{"compound": "HfZrO4", "space_group": "Pc", "system": "Ge on Hf's site, polar orthorhombic phase, Hf and Zr in alternate (001) planes, charge +1, spin 1/2, about C1 symmetry, nucleus: Hf with 7 O at 2.01 to 2.60 Å, 2.6 Å from the atom with the most spin", "method": "HSE06", "remark": "the isotropic part lacks core polarization", "¹⁷⁷Hf A-tensor eigenvalue of smallest magnitude [MHz]": -6.38, "¹⁷⁷Hf principal hyperfine coupling constant (middle by magnitude) [MHz]": -7.20, "¹⁷⁷Hf A-tensor eigenvalue of largest magnitude [MHz]": -7.44}